DFT results

Rb5Li6B11O22 (space group No. 5) | PBE+D3 | formation enthalpy -2.4 eV/atom